| Formula | System | Theory | Remark | Intrinsic coercive field from the path's steepest slope (forward) [MV/cm] | Intrinsic coercive field from the path's steepest slope (backward) [MV/cm] |
|---|---|---|---|---|---|
| polar orthorhombic (Pca21) HfO<sub>2</sub> with Ti on 6.25% of the cation sites | (111) film at +2% biaxial strain, one quasi-random Hf30Ti2O64 cell, uniform polarization reversal with oxygen crossing the cation planes, through Pbcm | r2SCAN meta-GGA | the same calculation in r2SCAN+rVV10 missed its lab check; real films switch at far lower fields | 17.2 | 18.0 |
| Pca2₁ ZrO<sub>2</sub> with Ga on 6.25% and Nb on 6.25% of the cation sites | stress-free, one quasi-random Zr28Ga2Nb2O64 cell, uniform polarization reversal with oxygen crossing the cation planes, through Pbcm | DFT (PBEsol) | the same calculation in r2SCAN+rVV10 missed its lab check; real films switch at far lower fields | 13.1 | 12.1 |
| HfO<sub>2</sub> in the polar orthorhombic Pca2_1 phase | (011) film at +3% biaxial strain, uniform polarization reversal with oxygen crossing the cation planes, through Pbcm | DFT (PBEsol) | the same calculation in r2SCAN+rVV10 missed its lab check; real films switch at far lower fields | 15.9 | 15.9 |
| polar orthorhombic (Pca21) Hf0.5Zr0.5O2 with Ge on 3.12% of the cation sites | stress-free, one quasi-random Zr16Hf15GeO64 cell, uniform polarization reversal with oxygen crossing the cation planes, through Pbcm | DFT-LDA | the same calculation in r2SCAN+rVV10 missed its lab check; real films switch at far lower fields | 15.8 | 16.0 |
| Pca2₁ ZrO<sub>2</sub> with In on 3.12% and Ta on 3.12% of the cation sites | stress-free, one quasi-random Zr30InTaO64 cell, uniform polarization reversal with oxygen crossing the cation planes, through Pbcm | r2SCAN meta-GGA | the same calculation in r2SCAN+rVV10 missed its lab check; real films switch at far lower fields | 14.7 | 14.7 |
| Pca2₁ ZrO<sub>2</sub> with Lu on 12.5% and Nb on 12.5% of the cation sites | stress-free, one quasi-random Zr24Lu4Nb4O64 cell, uniform polarization reversal with oxygen crossing the cation planes, through Pbcm | DFT-LDA | the same calculation in r2SCAN+rVV10 missed its lab check; real films switch at far lower fields | 14.9 | 15.6 |
| polar orthorhombic (Pca21) ZrO2 with Ce on 6.25% of the cation sites | (111) film at -2% biaxial strain, one quasi-random Zr30Ce2O64 cell, uniform polarization reversal through the tetragonal structure | r2SCAN+rVV10 | this method missed its lab check; real films switch at far lower fields | 7.8 | 7.1 |
| polar orthorhombic (Pca2_1) HfO<sub>2</sub>, Al on 6.25% of cation sites, Ti on 3.12% of cation sites, compensating O vacancies on 1.56% of O sites | stress-free, one quasi-random Hf29Al2TiO63 cell, uniform polarization reversal through the tetragonal structure | DFT-LDA | the same calculation in r2SCAN+rVV10 missed its lab check; the tetragonal structure is distorted; real films switch at far lower fields | 9.0 | 11.6 |
| polar Pca2₁ phase of Hf<sub>0.5</sub>Zr<sub>0.5</sub>O<sub>2</sub> with 6.25 cat.% Ga and compensating vacancies on 1.56% of O sites | stress-free, one quasi-random Hf15Zr15Ga2O63 cell, uniform polarization reversal with oxygen crossing the cation planes, through Pbcm | DFT-LDA | the same calculation in r2SCAN+rVV10 missed its lab check; real films switch at far lower fields | 17.0 | 15.7 |
| wurtzite GaN with 8.33% La on the cation sublattice | (0001) film at +3% biaxial strain, one quasi-random Ga44La4N48 cell, uniform polarization reversal through the layered hexagonal structure | r2SCAN+rVV10 | this method missed its lab check; real films switch at far lower fields | 32.5 | 32.3 |
| polar orthorhombic (Pca21) HfO2 with Sr on 6.25% of the cation sites and compensating vacancies on 3.12% of the O sites | stress-free, one quasi-random Hf30Sr2O62 cell, uniform polarization reversal with oxygen crossing the cation planes, through Pbcm | DFT (PBEsol) | the same calculation in r2SCAN+rVV10 missed its lab check; real films switch at far lower fields | 18.4 | 18.6 |
| polar Pca2₁ phase of HfO<sub>2</sub> with 12.5 cat.% Er and compensating vacancies on 3.12% of O sites | stress-free, one quasi-random Hf28Er4O62 cell, uniform polarization reversal with the polar and spacer layers swapping roles | DFT-LDA | the same calculation in r2SCAN+rVV10 missed its lab check; real films switch at far lower fields | 8.0 | 4.0 |